Computed values

We ran r2SCAN on Ba3SiO (Imma) and found that its computed smallest direct gap is 0.227 eV.
We ran DD-r2SCANH on Ge₂H₆O₂S (Cmcm) and found that its computed smallest direct gap is 6.017 eV.